Computed values

r2SCAN predicts that an O atom (bonded to 1 In and 3 Zn; 3.42 Å from the defect) at an O vacancy holding one H (charge +1; as H on metal; the missing O was bonded to 2 Ga and 1 Zn; nearest metals Ga at 1.7 Å, Zn at 1.8 Å, Ga at 2.8 Å, Zn at 3.4 Å and Ga at 3.7 Å) in reduced-density amorphous InGaZnO₄ (ρ = 5.24 g cm⁻³) (remark: not checked against measurements; a learned potential made the glass; the structure isn't a minimum in HSE06; includes a lasting rearrangement of the glass; without the cell's charged background, about 0.2 eV higher per unit of positive charge; with the core hole its sign may differ) has an O 1s BE shift (initial state only) vs. mean O BE of the defect-free film of 0.40 eV and an initial-state ΔBE(O 1s) vs. the same atom without the defect of 0.07 eV.